Simulation summary

crystal; functional; remark; reaction threshold energy from thermochemistry at 0 K [eV]
ion-pair production in the gas phase (e + CF2Cl2 → CFCl2⁺ + F⁻ + e); CCSD(T)//ωB97X-D3(BJ); not checked against measurements; 9.76